Computed values

InGaS2 (space group P-6m2) (+3% uniaxial strain along [0001]) was studied in SevenNet-l3i5+D3(BJ) (machine-learned potential), where its energy difference ΔE with respect to the unstrained lattice equals 2.532 meV/atom and its applied uniaxial stress (σ > 0 for tension) equals 0.982 GPa.